Ca₄Ga₂In₅ (P2/m) / r2SCAN / perceptual lightness L* 85 / CIELAB a* 0.00 / CIELAB yellow-blue coordinate b* 5 / C*_ab 5
Ag₂AuSc₃ (P4/mmm) / r2SCAN / perceptual lightness L* 64 / CIELAB a* 15 / CIELAB yellow-blue coordinate b* -3 / C*_ab 15
Cu₃FeTi₈ (P4/mmm) / r2SCAN / perceptual lightness L* 82 / CIELAB a* -2 / CIELAB yellow-blue coordinate b* 5 / C*_ab 6
TiNb10 (C2/m) / r2SCAN / perceptual lightness L* 78 / CIELAB a* 2 / CIELAB yellow-blue coordinate b* -2 / C*_ab 3
C₂PSe₃Y₆ (C2/m) / r2SCAN / perceptual lightness L* 62 / CIELAB a* -3 / CIELAB yellow-blue coordinate b* 2 / C*_ab 3
Zr5Ga (P4/mmm) / r2SCAN / perceptual lightness L* 79 / CIELAB a* 0.00 / CIELAB yellow-blue coordinate b* 5 / C*_ab 5
B2 nitinol (Pm-3m) / r2SCAN / perceptual lightness L* 68 / CIELAB a* -6 / CIELAB yellow-blue coordinate b* -15 / C*_ab 16
MnCuZnGa (Pmmm) / r2SCAN / perceptual lightness L* 81 / CIELAB a* 1 / CIELAB yellow-blue coordinate b* 4 / C*_ab 4
Au₂MgY (P4/mmm) / r2SCAN / perceptual lightness L* 88 / CIELAB a* -2 / CIELAB yellow-blue coordinate b* 22 / C*_ab 22
TaCrCo (Imma) / r2SCAN / perceptual lightness L* 82 / CIELAB a* -1 / CIELAB yellow-blue coordinate b* 1 / C*_ab 1
AuFePdPt (P4mm) / r2SCAN / perceptual lightness L* 82 / CIELAB a* 1 / CIELAB yellow-blue coordinate b* 0.00 / C*_ab 1
AgAu₂Sn (Fm-3m) / r2SCAN / perceptual lightness L* 88 / CIELAB a* -2 / CIELAB yellow-blue coordinate b* 0.00 / C*_ab 2
Y6BiAs2S3 (C2/m) / r2SCAN / perceptual lightness L* 56 / CIELAB a* -2 / CIELAB yellow-blue coordinate b* -8 / C*_ab 9
CHf₂Mg (R-3m) / r2SCAN / perceptual lightness L* 78 / CIELAB a* 0.00 / CIELAB yellow-blue coordinate b* 1 / C*_ab 1
BaCoH₈Mg₂ (P-3m1) / r2SCAN / perceptual lightness L* 29 / CIELAB a* 18 / CIELAB yellow-blue coordinate b* -4 / C*_ab 19
Ir₃Sc₂Ti (P4/mmm) / r2SCAN / perceptual lightness L* 76 / CIELAB a* 6 / CIELAB yellow-blue coordinate b* 4 / C*_ab 7
AgCu₄Tb (F-43m) / r2SCAN / perceptual lightness L* 82 / CIELAB a* -4 / CIELAB yellow-blue coordinate b* 7 / C*_ab 8
Ca₃InIr (Fmmm) / r2SCAN / perceptual lightness L* 80 / CIELAB a* -1 / CIELAB yellow-blue coordinate b* 10 / C*_ab 10
LaAu2Sb (Pmmn) / r2SCAN / perceptual lightness L* 77 / CIELAB a* -1 / CIELAB yellow-blue coordinate b* 6 / C*_ab 6
C₂CoYb (Amm2) / r2SCAN / perceptual lightness L* 68 / CIELAB a* 4 / CIELAB yellow-blue coordinate b* 2 / C*_ab 5
CuMoPd₆ (P4/mmm) / r2SCAN / perceptual lightness L* 88 / CIELAB a* -1 / CIELAB yellow-blue coordinate b* 3 / C*_ab 3
AlGa₂Ni₄Sc (R-3m) / r2SCAN / perceptual lightness L* 75 / CIELAB a* -1 / CIELAB yellow-blue coordinate b* 6 / C*_ab 6
Bi₃Sb (R3m) / r2SCAN+rVV10 / perceptual lightness L* 91 / CIELAB a* -2 / CIELAB yellow-blue coordinate b* -1 / C*_ab 2
Ni2Zn3Ge (Fd-3m) / r2SCAN / perceptual lightness L* 82 / CIELAB a* 0.00 / CIELAB yellow-blue coordinate b* 5 / C*_ab 5
HfPdAu2 (Pmmn) / r2SCAN / perceptual lightness L* 73 / CIELAB a* 2 / CIELAB yellow-blue coordinate b* -1 / C*_ab 3
ordered SrMg₀.₈Zn₀.₂ (P4/mmm) / r2SCAN / perceptual lightness L* 82 / CIELAB a* -5 / CIELAB yellow-blue coordinate b* 1 / C*_ab 5
Ca₂CuZn₃ (Fmmm) / r2SCAN / perceptual lightness L* 86 / CIELAB a* 1 / CIELAB yellow-blue coordinate b* -3 / C*_ab 4
Au₃Mg (Cmcm) / r2SCAN / perceptual lightness L* 91 / CIELAB a* -1 / CIELAB yellow-blue coordinate b* 15 / C*_ab 15
AmSbSc (P4/nmm) / r2SCAN+rVV10 / perceptual lightness L* 63 / CIELAB a* 4 / CIELAB yellow-blue coordinate b* -4 / C*_ab 6
Hf₃NTi (Pm-3m) / r2SCAN / perceptual lightness L* 73 / CIELAB a* 2 / CIELAB yellow-blue coordinate b* 3 / C*_ab 4
Al₈CuRh₂ (C2/m) / r2SCAN / perceptual lightness L* 79 / CIELAB a* 1 / CIELAB yellow-blue coordinate b* -1 / C*_ab 1
GaSn₃Sr₂ (Pmm2) / r2SCAN / perceptual lightness L* 76 / CIELAB a* -5 / CIELAB yellow-blue coordinate b* 5 / C*_ab 7